First-principles data

Compound & Space group & System & Method & Remark & Result & experiment \\
\hline
tantalum (Ta) & Im3̄m, #229 & (110) slab, t_film = 11.6 Å & EAM (force field) & - & surface formation energy 1.76 J/m² & Ta (bcc, Im-3m): mean surface energy = 2.9 J/m² (value for 0 K) \\
bismuth oxyselenide (Bi₂O₂Se) & I4/mmm, #139 & (101) slab, t_film = 7.5 Å & PBE & - & surface formation energy 0.33 J/m² & - \\
RbLaCl₄ & R3̄m, #166 & - & PET-OMAD-S (machine-learned potential) & - & G_VRH 18.55 GPa; Young's modulus (Voigt–Reuss–Hill average) 48.22 GPa; single-crystal elastic constant C11 82.93 GPa; single-crystal elastic constant C12 47.03 GPa; single-crystal elastic constant C13 27.03 GPa; single-crystal elastic constant C33 37.47 GPa & - \\
Zr₄C₃N & Pm3̄m, #221 & - & rVV10 & doubtful: it includes the strain energy of another functional's geometry & ΔE_mix vs. Fm3̄m ZrN and Fm3̄m ZrC -40.49 meV per atom & - \\